Computed values

[DFT-r2SCAN] RaBi2O6 (space group P-31m): electron effective mass m* = 0.44 m_e